With r2SCAN, we obtain for the (111) surface plane of cubic In4GeS4 [Pa-3, No. 205] a surface energy of 0.6 J/m². With RPBE, we obtain for the (001) surface plane of tetragonal CuGeSbTe [P-42_1m, No. 113] (remark: relaxed again to a volume 9% larger than its try's) an adsorption energy of H by RPBE of 0.56 eV, an adsorption energy of CO by RPBE of -0.34 eV and an adsorption energy of H less that of CO by RPBE of 0.89 eV.